According to PBEsol, ZnNiPt₂ (Pmmm, no. 47) (antiferromagnetic order between adjacent (001) planes) has a near-Fermi-level density of states (DOS, window half-width ≈ 0.4 eV) of 1.081 states/eV per atom, a largest atomic spin magnetic moment of 0.624 μB and an E − E(FM start) of 8.51 meV per Ni atom. According to r2SCAN, Pd₃Si₄ (C2/m, no. 12) (+2% (001) biaxial strain) (remark: doubtful) has a ΔE vs. the undeformed cell of 6.249 meV atom⁻¹. At the PBEsol+DMFT level, rock-salt CoO (Fm-3m) (+0.8% biaxial strain in the (110) plane) (remark: not the ground state) shows a largest screened d-shell local moment in the paramagnetic phase of 2.858 μB and a maximum instantaneous local moment of a d shell of 2.882 μB. At the HSE06 level, PdPt (Pmmn, no. 59) shows a calculated band gap E_g of 0.00 eV. At the LDA level, SnSTe (R-3m, no. 166) shows a volume of 24.9 Å^3/atom. According to r²SCAN+rVV10, W2Au (C2/m) has a near-Fermi-level density of states (DOS, window half-width ≈ 0.2 eV) of 0.668 states/eV per atom. According to HSE06, PbSrAsBr (R3m) (on the lattice of PbSrPBr) has a calculated lowest direct band-gap energy E_dir of 1.902 eV and a 50th-percentile optical transition energy of 4.625 eV. According to r2SCAN, Bi₂NiU (P4/nmm, no. 129) (remark: not the ground state) has a net spin moment of 0.58 μ_B/atom. At the PBEsol level, AlAgSiS₄ (C2, no. 5) (remark: doubtful: two programs disagree under PBEsol) shows an electron effective mass of 0.33 m_e. At the PBEsol+SOC level, K3CeP2S8 (P21/c) shows a net spin moment of 0.07 μ_B/atom. At the r2SCAN level, BaPd3Ge (I4mm) shows a ΔE_f of -0.65 eV/atom. According to HSE06, VAg₃S₃Te (R3m, no. 160) has a ΔE_f of -0.44 eV/atom. At the PBEsol level, GaVMoC (P-3m1, no. 164) shows a ΔE_f of -0.39 eV/atom. According to SevenNet-l3i5 (machine-learned potential), ordered Ge₀.₅Sn₀.₅Te (P4/mmm, no. 123) has a volume of 30.2 Å^3/atom. At the PET-OMAD-S+D3(BJ) (machine-learned potential) level, GaAlS₃ (R3m, no. 160) shows a lowest zone-center optical phonon frequency (negative if imaginary) of -125.8 cm-1. At the PBEsol level, PbFeGe (P4/mbm, no. 127) shows a net spin moment of 0.54 μ_B/atom. At the PBEsol level, GeSnO₃ (Pm-3m, no. 221) shows a ΔE_f of -1.07 eV/atom. According to LAK, hafnium germanate (Pmmn, no. 59) has an electron effective mass of 0.33 m_e. According to HSE06, Cu3SbTe4 (Fmm2) (I-42m order) has a calculated band gap E_g of 0.00 eV. At the PET-OMat-S (machine-learned potential) level, Cd2Zn5S7 (R3m) shows a volume of 21.8 Å^3/atom. According to LDA, ZrVS₂Se₂ (C2/m, no. 12) has a near-Fermi-level density of states (DOS, window half-width ≈ 0.2 eV) of 0.610 states/eV per atom, a degree of spin polarisation around E_F of 82.58 % and a largest atomic spin magnetic moment of 1.126 μB. According to HSE06, AgAlTiSe4 (I-4) (on the lattice of AgAlSnSe4) has a calculated band gap E_g of 2.03 eV. At the optB86b-vdW level, Ta₂TiHfSi₈ (P2, no. 3) shows a volume of 14.8 Å^3/atom. At the r2SCAN level, ZnNi₄Sc (F-43m, no. 216) (+1.5% (001) biaxial strain) shows a near-Fermi-level density of states (DOS, window half-width ≈ 0.2 eV) of 0.598 states/eV per atom, a ΔE vs. the undeformed cell of 4.233 meV atom⁻¹ and an average in-plane normal stress (+ tensile, − compressive) of 3.550 GPa. According to PBEsol, calcium orthogermanate (Ama2, no. 40) has a ΔE_f of -2.60 eV/atom. At the r²SCAN+D3(BJ) level, Sb₃AsS₃ (R-3m, no. 166) shows a lattice parameter a of 3.918 Å, a lattice parameter c of 78.96 Å, a mass per unit volume of 5.091 g/cc, an average nearest-neighbor distance of 2.700 Å, a minimum first-shell distance around Sb of 2.658 Å and a longest center-to-vertex distance in the Sb coordination polyhedron of 2.888 Å. At the PBEsol level, CoRu₅ (P2/m, no. 10) (with the lattice vectors of Fe₅Co) (remark: doubtful: a control may not isolate what it is meant to, or may not be quite as described) shows a near-Fermi-level density of states (DOS, window half-width ≈ 0.2 eV) of 1.289 states/eV per atom. According to MS-PBEl, MoZrN2 (P-6m2) has a ΔE_f of -0.75 eV/atom. At the SevenNet-l3i5 (machine-learned potential) level, Cs2WBr4I2 (I4/mmm) shows an incompressibility of 8 GPa. According to r²SCAN+SOC, Sn₃Mg₄ (Immm, no. 71) (P = 1.5 GPa) has a near-Fermi-level density of states (DOS, window half-width ≈ 0.2 eV) of 0.362 states/eV per atom. According to LDA, CdGeTe (P3m1) has a lowest zone-center optical phonon frequency (negative if imaginary) of 83.11 cm-1. According to r2SCAN, ordered Ga₀.₄Al₀.₆N (C2/m, no. 12) (remark: doubtful) has an electron effective mass of 0.36 m_e.